Computed values

| Crystal | Space group | System | Theory | Remark | Result | experiment |
|---|---|---|---|---|---|---|
| Cd2Al2S4Se | P-3m1 | - | r²SCAN+D3(BJ) | - | theoretical E$_{gap}$ 0.94 eV | - |
| SnGe4C | Cm | -1% uniaxial strain along [001] | DFT (PBEsol) | - | density of states within about 0.2 eV of the Fermi energy 0.097 states/eV per atom; energy relative to the unstrained structure 0.607 meV per atom; uniaxial stress σ (positive in tension) -0.931 GPa | - |
| Al$_{3}$In$_{3}$N$_{3}$P$_{2}$As | P1 | - | DFT (PBEsol) | - | V/N 17.3 A^3/atom | - |
| SnSe | P63/mmc | - | DFT-LDA | - | aggregate shear-wave velocity V$_{S}$ 1.868 km/s; Debye temperature from elastic constants 208.6 K | SnSe (Pnma): transverse speed of sound = 1250 m/s (ultrasonic pulse echo); SnSe (orthorhombic distorted rock salt, Pnma): Debye temperature = 188 K (300 K) |
| C6H2Cl2O4 | P21/c | - | HSE06+D3(BJ) | - | electron effective mass 3.13 m_0 | - |
| MnCo$_{4}$Al$_{2}$In | Pmmm | - | DFT (r2SCAN) | doubtful | density of states within about 0.2 eV of the Fermi energy 0.362 states/eV per atom; spin polarization near E$_{F}$ 49.90 %; max. atomic spin moment m$_{s}$ 3.321 Bohr magnetons | - |
| Li$_{3}$CeSb$_{2}$ | P-3m1 | under +3.6% shear between [11-20] and [1-100] | MGGAC | - | strong-absorption edge at α = 10 × 10⁴ cm⁻¹ 1.526 eV; reflectivity at 589 nm 37.84 %; refractive index at 589 nm 3.724; imaginary part of the refractive index at 589 nm 1.285; refractive index at 193 nm 1.896; imaginary part of the refractive index at 193 nm 2.341 | - |
| LiCd2ScTe4 | I-42m | - | hybrid DFT (HSE06) | doubtful | harmonic average of the effective mass of holes over crystal directions 0.756 m_0 | - |